Computed values

the gas-phase ligand exchange Ru(C2H5)Cp(CO)2 + AlCl3 → Ru(C2H5)Cl(CO)2 + AlCpCl2; ωB97X-D3(BJ); reaction entropy at 298 K and 1 bar: 33.6 J/(mol K); zero-point contribution to the reaction enthalpy: -2.7 kJ/mol
monoclinic (P21/c) Hf0.5Zr0.5O2 with Mo on 12.5% of the cation sites and compensating vacancies on 6.25% of the cation sites, stress-free, one quasi-random Zr14Hf12Mo4O64 cell; PBEsol (remark: not checked against measurements); mean optical permittivity: 5.43
B1 MgO with 4 substitutional Be on the Mg sublattice per 16-formula-unit supercell, lowest arrangement found, stress-free, space group Pmn21, pseudocubic axes a ≤ b ≤ c; r2SCAN+rVV10 (remark: not checked against measurements; includes local shifts around the defects); mean polar displacement of Mg along a: 0.081 Å; mean polar displacement of Mg along b: 0.081 Å; mean polar displacement of Mg along c: 0.000 Å; ionic polarization from formal charges: 42.3 μC/cm²
corundum (Al₂O₃), vacancy–Si defect pair (V_Al–Si_Al), charge 0, spin 1, about C1 symmetry, nucleus: Al with 6 O at 1.82 to 1.99 Å, 1.94 Å from the atom with the most spin; DD-PBE0 on HSE06 geometries (remark: the isotropic part lacks core polarization); isotropic ²⁷Al hyperfine coupling a: -11.7 MHz; axial ²⁷Al hyperfine coupling b (A∥ = a + 2b): 0.67 MHz
the aqueous cleavage of the Si-O bond of Si(OH)2-O in the ring Si(OH)2O(Si(OH)2O)3 (a cluster model of SiO2) by HF, 3 further explicit waters, etchant at 1 mol/L, associative path; ωB97M-V/C-PCM//B3LYP-D4 (remark: this method missed its lab check); Gibbs energy of the reactant complex relative to the separated reactants (25 °C): 13.7 kJ/mol; Gibbs energy of the first transition state relative to the separated reactants (Si-F forms and H transfer, 25 °C): 63.4 kJ/mol; Gibbs energy of the first intermediate relative to the separated reactants (adduct, 25 °C): 15.4 kJ/mol; Gibbs energy of the second intermediate relative to the separated reactants (adduct, 25 °C): 40.4 kJ/mol; Gibbs energy of the third intermediate relative to the separated reactants (adduct, 25 °C): 27.9 kJ/mol; Gibbs energy of the fourth transition state relative to the separated reactants (Si-O breaks, 25 °C): 29.6 kJ/mol
adsorbed CH₂OH on Mo(111); RPBE//rev-vdW-DF2 (remark: the same calculation in rev-vdW-DF2 missed its lab check); formation energy (against CH4(g), H2O(g) and H2(g)): 1.30 eV
monoclinic ZrO₂, H–N defect pair (Hᵢ–N_O), charge -1, spin 1/2, on the O site with 3 Zr at a mean 2.09 Å, about C1 symmetry, nucleus: Zr with 6 O at 2.13 to 2.28 Å, 1 N at 2.17 Å and 1 H at 2.41 Å, with the most spin; HSE06 (remark: not checked against measurements; this charge is never the stable one); quadrupole coupling eQVzz/h of ⁹¹Zr: 23.8 MHz; field-gradient asymmetry η: 0.64
gas-phase dissociative electron attachment e⁻ + 2-C4F8 → CF3CFCFCF2⁻ + F, parent molecule: (E)-octafluoro-2-butene; PBE0-D3(BJ)//ωB97X-D3(BJ) (remark: not checked against measurements); thermochemical threshold energy at 0 K: 2.72 eV
splitting of chemisorbed AlH₃F into adsorbed AlH₃ and a fluorine adatom on Al-terminated Al₃Ti(110); harmonic transition-state theory on r2SCAN+rVV10//rev-vdW-DF2 (remark: the same calculation in rev-vdW-DF2 missed its lab check on barriers); log10 of the forward rate constant in s⁻¹ (200 °C): 7.7; log10 of the forward rate constant in s⁻¹ (300 °C): 8.6; log10 of the forward rate constant in s⁻¹ (400 °C): 9.2; log10 of the backward rate constant in s⁻¹ (300 °C, per site at unit coverages): 11.0
gaseous Mo(cod), name: (1,5-cyclooctadiene)molybdenum; ωB97M-V//ωB97X-D3(BJ) (remark: a ground state's spin is unsure; spin-contaminated); change in the anion's energy on relaxing from the neutral's geometry: 0.00 eV
diamond cubic Si, Zn–C defect pair (Zn_Si–C_Si), charge -1, spin 1/2, about Cs symmetry, nucleus: Si with 4 Si at 2.36 to 2.37 Å, 3.88 Å from the atom with the most spin, mean of 2 alike; PBEsol on HSE06 geometries (remark: the isotropic part lacks core polarization); isotropic ²⁹Si hyperfine coupling a: -6.66 MHz; axial ²⁹Si hyperfine coupling b (A∥ = a + 2b): -2.30 MHz
first intermediate in the aqueous cleavage of the Ge-Ge bond of Ge(GeH3)(OH)2-GeH3 (a cluster model of germanium) by H3PO4, 3 further explicit waters, etchant at 1 mol/L, associative path; at this point: adduct; B3LYP-D4/C-PCM; Ge-Ge distance (bond to the leaving group): 2.492 Å
zincblende AlN with 25% B cation substitution, unstressed, disorder represented by a single Al₃₆B₁₂N₄₈ quasirandom cell; PBEsol (remark: not checked against measurements); lattice constant a: 4.192 Å
bare NiSi(010), in the setting Pnma, whose b is the shortest axis, C atom (bonded to 3 H and Zn) of intact adsorbed ZnMe2, coverage 0.89 per nm²; r2SCAN on r2SCAN+rVV10 geometries (remark: the thin slab distorts; the surface is metastable, as it has a lower form; at best metastable, as a reacted form is lower); Bader charge of C (ground state): -0.23 e; Bader charge of C (with the core hole, counting its charge): -1.15 e; adsorbate's gain of Bader electrons with the core hole (which overstates the charge transfer): 0.52
gaseous MoHF2, name: difluorohydridomolybdenum; r2SCAN-D4//ωB97X-D3(BJ) (remark: the doublet is spin-contaminated, so the true gap may differ much); electronic energy of the doublet relative to the quartet: 0.51 eV
glassy In₂O₃, O atom (bonded to 4 In at 2.11 to 2.59 Å) (the higher in coupling of 2 such), quenched structure 4, no defects; HSE06 on r2SCAN geometries (remark: such values missed their lab check; a learned potential made the glass); quadrupole coupling C_Q of ¹⁷O: 3.99 MHz
gaseous HfCl4(NHMe2), name: tetrachloro(dimethylamine)hafnium; ωB97X-D3(BJ); shortest Hf-Cl distance (center to ligand): 2.346 Å; longest Hf-Cl distance (center to ligand): 2.360 Å; Hf-N distance: 2.410 Å; smallest Cl-Hf-Cl angle: 97 degrees; largest Cl-Hf-Cl angle: 121 degrees; smallest Cl-Hf-N angle: 82 degrees
(110) slab in vacuum with 3 cation layers cleaved from bulk α-PbO₂-type TiO₂ (space group Pbcn), bare slab, Miller indices for a 4.5 × 5.5 × 4.9 Å cell; r2SCAN+rVV10 (remark: not checked against measurements); surface stress along the cell's 4.88 Å edge (positive if tensile): -5.19 N/m; surface stress perpendicular to the cell's 4.88 Å edge (positive if tensile): -2.24 N/m; magnitude of the shear surface stress along the cell's 4.88 Å edge: 0.00 N/m
a-In–Ga–Zn–O with cation ratio In:Ga:Zn = 1:1:4, O atom (bonded to 1 In, 1 Ga and 1 Zn; 3.62 Å from the defect) at interstitial H (charge +1; as a hydroxyl; nearest metals Zn at 2.3 Å, Zn at 2.4 Å, Zn at 2.5 Å, Zn at 2.6 Å and In at 2.7 Å); HSE06 on r2SCAN geometries (remark: such values missed their lab check; a learned potential made the glass); quadrupole coupling C_Q of ¹⁷O: 5.86 MHz
bare RuAl(110) following nitrogen adsorption, 16.0 × 10¹⁴ cm⁻² N added, reaction NH3(g) → N(surface) + 3/2 H2(g), 1.00 nm² slab cell; RPBE//r2SCAN+rVV10 (remark: r2SCAN+rVV10 missed its lab check; a rebuilt layer, which a real surface needn't reach; r2SCAN+rVV10's magnetism here may be an artefact); mean reaction energy (from zero up to this coverage): 0.93 eV
bare (0001) face of ruthenium, reaction Ru(chd)(CO)3 → Ru(chd)(CO)2* + CO* (Ru(chd)(CO)3 = tricarbonyl(1,3-cyclohexadiene)ruthenium) at a full inhibitor layer of 3-hexyne (bound by hexyne → C6H9* + ½ H2; 3.2 per nm²), 1.57 nm² supercell, gas pressure 10 Pa; transition-state theory on r2SCAN+rVV10 (remark: not checked against measurements; a higher saddle may lie on the way; from a constrained structure, not a true saddle; with estimated vibrations); log10 of the net rate per site in s⁻¹, ignoring competing reactions (150 °C): -15.3; log10 of the net rate per site in s⁻¹, ignoring competing reactions (250 °C): -13.2; log10 of the net rate per site in s⁻¹, ignoring competing reactions (350 °C): -12.0
aqueous-phase [Hf(OH)₅(H₂O)]−, octahedral, S = 0; ωB97M-V/SMD//B3LYP-D4 with 12 explicit outer waters; mean total intrinsic atomic orbital charge on the outer waters: -0.42 e
amorphous InGaZnO4 of low density (5.53 g/cm³), In atom (bonded to 5 O; 3.79 Å from the defect) at an O vacancy holding one H (charge -1; as H on metal; the missing O was bonded to 1 Ga and 2 Zn; nearest metals Zn at 1.8 Å, Zn at 2.5 Å, Ga at 2.7 Å, Zn at 3.4 Å and Ga at 3.8 Å); LAK on r2SCAN geometries (remark: such values missed their lab check, which had only other elements; a learned potential made the glass; metals trap two of the electrons, and in HSE06 such forms are almost never as stable as charge +1); quadrupole coupling C_Q of ¹¹⁵In: -262 MHz
a-In–Ga–Zn–O with cation ratio In:Ga:Zn = 5:1:3, Zn atom (bonded to 4 O; 3.53 Å from the defect) at an O vacancy (charge 0; the missing O was bonded to 1 Ga and 2 Zn; nearest metals Ga at 1.6 Å, Zn at 1.7 Å, Zn at 1.8 Å, In at 3.0 Å and Ga at 3.4 Å); HSE06 on r2SCAN geometries (remark: such values missed their lab check; a learned potential made the glass); quadrupole coupling C_Q of ⁶⁷Zn: 41.6 MHz